DFT results

[r2SCAN] Hf3Au2CuAl3(10-10) (space group No. 189), 5.8 Å thick: mean distance to the nearest neighbour = 2.590 Å, distance between the film's outermost nuclei = 4.217 Å, shortest distance between two atoms = 2.585 Å
[r2SCAN] Ag5Al3(11-20) (space group No. 160), 5.8 Å thick: mean distance to the nearest neighbour = 2.682 Å, distance between the film's outermost nuclei = 4.212 Å, shortest distance between two atoms = 2.656 Å
[r2SCAN] V3C2(010) (space group No. 63), 18.6 Å thick: mean distance to the nearest neighbour = 1.985 Å, distance between the film's outermost nuclei = 17.70 Å, shortest distance between two atoms = 1.916 Å
[r2SCAN] epsilon-FeSi-type NiSi(001), 4.5 Å thick: mean distance to the nearest neighbour = 2.271 Å, distance between the film's outermost nuclei = 2.818 Å, shortest distance between two atoms = 2.254 Å
[r2SCAN] CaPtZnAl2(100) (space group No. 107), 10.3 Å thick: mean distance to the nearest neighbour = 2.605 Å, distance between the film's outermost nuclei = 8.451 Å, shortest distance between two atoms = 2.421 Å
[r2SCAN] Sc2Ni6B(111) (space group No. 225), 4.3 Å thick: mean distance to the nearest neighbour = 2.084 Å, distance between the film's outermost nuclei = 2.408 Å, shortest distance between two atoms = 1.936 Å
[r2SCAN] LaYRuPd(110) (space group No. 216), 7.4 Å thick: mean distance to the nearest neighbour = 2.866 Å, distance between the film's outermost nuclei = 5.415 Å, shortest distance between two atoms = 2.689 Å
[PBEsol] Cs3Rb3Bi2 (space group P3m1), (11-20) surface, 6.4 Å film: mean distance to the nearest neighbour = 3.725 Å, distance between the film's outermost nuclei = 4.229 Å, shortest distance between two atoms = 3.573 Å